DFT results

the precursor complex in the gas-phase ligand metathesis of RuF₅ with TiCl₄ giving RuClF₄ and TiCl₃F (quartet PES) was studied in ωB97M-V//ωB97X-D3(BJ) (remark: not checked against measurements), where its relative enthalpy ΔH at 298 K (isolated reactants taken as zero) equals -9.9 kJ/mol.